First-principles data

formula, space group, functional, band gap with spin-orbit coupling in r2SCAN [eV]
rhombohedral YInS₂, #166, r²SCAN with spin-orbit coupling, 1.24
trigonal K₃Pb₂Sn₄H₃, #157, r²SCAN with spin-orbit coupling, 0.22
cubic Na₂Pb₂O₃, #199, r²SCAN with spin-orbit coupling, 0.98
trigonal Ba₁₁Sb₃Te₅F₂₁, #156, r²SCAN with spin-orbit coupling, 0.14